Computed values

ωB97M-V/SMD//B3LYP-D4 with 12 explicit outer waters run on aqueous half-reaction [Mn(OH)4(H2O)2]⁻ + e⁻ ⇌ [Mn(OH)4]²⁻ + 2 H2O (remark: the method's mean absolute error on like measurements is 0.19 V) finished: standard electrode potential relative to the standard hydrogen electrode (SHE) = -0.31 V